compound & system & functional & remark & result \\
\hline
bismuth cluster (n = 6) on a bare MgO(100) substrate & lowest-energy structure lying parallel to the surface & r2SCAN+rVV10 & the flat form isn't level & shortest Bi-Bi distance within the cluster 2.88 Å; shortest distance to a surface O atom 2.47 Å; net Bader charge on the cluster -0.23 e; net Hirshfeld spin moment on the cluster 0.1 μB; adhesion energy against the free cluster frozen in this shape (positive if bound) 2.22 eV \\
a 2-atom Bi cluster on monolayer 1T-SnS2 & lowest heaped or upright form & r2SCAN+rVV10 & - & shortest Bi-Bi distance within the cluster 2.67 Å; shortest distance to a surface S atom 3.58 Å; net Bader charge on the cluster 0.10 e; net Hirshfeld spin moment on the cluster 0.2 μB; adhesion energy against the free cluster frozen in this shape (positive if bound) 0.27 eV \\
bismuth cluster (n = 2) on a bare NiAl(110) substrate & lowest-energy structure lying parallel to the surface & r2SCAN+rVV10 & - & shortest Bi-Bi distance within the cluster 3.59 Å; shortest distance to a surface Ni atom 2.64 Å; net Bader charge on the cluster -0.24 e; net Hirshfeld spin moment on the cluster 0.0 μB; adhesion energy against the free cluster frozen in this shape (positive if bound) 5.99 eV \\
4-atom bismuth nucleus on the surface of monolayer WS₂ & most stable structure that is 3D or stands on the surface & r2SCAN+rVV10 & - & shortest Bi-Bi distance within the cluster 2.98 Å; shortest distance to a surface S atom 3.80 Å; net Bader charge on the cluster 0.17 e; net Hirshfeld spin moment on the cluster 0.0 μB; adhesion energy against the free cluster frozen in this shape (positive if bound) 0.68 eV \\